First-principles data

1. Ta4VC5 in I4/mmm: r²SCAN largest local moment 0.98 μB, net magnetization 0.00 T, absolute value of the spin polarization at E_F 0.0 %, FM stabilisation energy against the most favourable competing order -67 meV per magnetic atom